We ran optB88-vdW//rev-vdW-DF2 on the reaction Sc(acac)3(g) + SiH4(g) → ScSi(s) + 9/4 CH3C(O)CHCCH2(g) + 15/4 CO(g) + 23/4 H2(g) (acac: acetylacetonate) (remark: this method missed its lab check, putting depositions too far uphill) and found that its reaction energy without zero-point or thermal corrections is 14.70 eV, its reaction free energy ΔG(T = 200 °C, p<sub>i</sub> = 1 bar for each gas) is 6.49 eV, its reaction free energy ΔG(T = 300 °C, p<sub>i</sub> = 1 bar for each gas) is 5.05 eV and its reaction free energy ΔG(T = 400 °C, p<sub>i</sub> = 1 bar for each gas) is 3.60 eV. We ran r²SCAN+rVV10//rev-vdW-DF2 on the reaction Mo(N(CH3)2)4(g) + 2 CH3CH2I(g) → Mo(s) + HN(CH3)2(g) + 2 CH2CHI(g) + 2 C2H6(g) + 2 CH2NH(g) + NH3(g) (remark: this method missed its lab check, putting depositions too far uphill) and found that its reaction energy without zero-point or thermal corrections is 2.48 eV, its reaction free energy ΔG(T = 200 °C, p<sub>i</sub> = 1 bar for each gas) is -1.54 eV, its reaction free energy ΔG(T = 300 °C, p<sub>i</sub> = 1 bar for each gas) is -2.32 eV and its reaction free energy ΔG(T = 400 °C, p<sub>i</sub> = 1 bar for each gas) is -3.07 eV.